DFT results

DFT (r2SCAN) predicts that CaMnIn4S8 (R3m) has a magnetic moment of 0.00 Bohr magnetons per atom.